Computed values

In4Ga3AlN8 (Pm, No. 6) by LDA (remark: doubtful: it includes the strain energy of another functional's geometry) -> enthalpy of formation -0.52 eV/atom
Sr2BiTaO6 (P4/mmm, No. 123) by PBE -> enthalpy of formation -2.31 eV/atom
MoCo2Al (Fm-3m, No. 225) by r2SCAN+rVV10 (remark: doubtful) -> enthalpy of formation -0.24 eV/atom
KAgCl2 (P4/mmm) by vdW-DF -> enthalpy of formation -1.52 eV/atom
ordered Ga0.5In0.5N (P4/mmm, No. 123) by PET-MAD-S 1.6 (machine-learned potential) -> enthalpy of formation 0.05 eV/atom
Hf4TaC5 (I4/mmm) by PBEsol -> enthalpy of formation -0.97 eV/atom
Zn3S2Se (P3m1, No. 156) by PBEsol -> enthalpy of formation -0.75 eV/atom
Pb2TiHfO6 (P4/mmm, No. 123) by vdW-DF-cx (remark: doubtful: it includes the strain energy of another functional's geometry) -> enthalpy of formation -2.65 eV/atom
BaSr2Ru3O9 (P4/mmm, No. 123) by PBEsol -> enthalpy of formation -1.87 eV/atom
SrCaFeNbO6 (F-43m, No. 216) by SCAN (remark: doubtful: it includes the strain energy of another functional's geometry) -> enthalpy of formation -2.84 eV/atom
Cd4Cr6O13 (I-43m, No. 217) by PBE+U -> enthalpy of formation -1.61 eV/atom
ZrCrN2 (P-3m1, No. 164) by PW91 (remark: not the ground state; doubtful: it includes the strain energy of another functional's geometry) -> enthalpy of formation -1.10 eV/atom